Calculated properties

Q: What does r2SCAN+rVV10 give for In(NMe2)3 adsorbed on bare amorphous InGaZnO4 (coverage 0.86 per nm², intact) (remark: one small patch, and a learned potential made the glass)?
A: The min. d(N–In), adsorbate N to surface In is 2.26 angstrom, the min. d(In–O), adsorbate In to surface O is 2.15 angstrom, the min. d(N–Ga), adsorbate N to surface Ga is 2.12 angstrom, the min. d(N–Zn), adsorbate N to surface Zn is 2.03 angstrom, the largest Δd(In-N) on adsorption is 0.269 angstrom and the largest Δd(C-N) on adsorption is 0.029 angstrom.

Q: What does transition-state theory on RPBE//r2SCAN+rVV10 give for the etch step (*O)3SiF + H2O(g) → (*O)2SiF(OH) + *OH (H2O breaking the Si-O back bond) on (101) face of low cristobalite (SiO2) bearing 4.9 F atoms per nm² (1.63 nm² cell) (remark: r2SCAN+rVV10 missed its lab check on barriers)?
A: The log10(r/s⁻¹) for barrier crossing per vacant site from the gas at 1 Torr and 25 °C is -22.2, the log10(r/s⁻¹) for barrier crossing per vacant site from the gas at 1 Torr and 250 °C is -11.7 and the log10(r/s⁻¹) for barrier crossing per vacant site from the gas at 1 Torr and 600 °C is -6.0.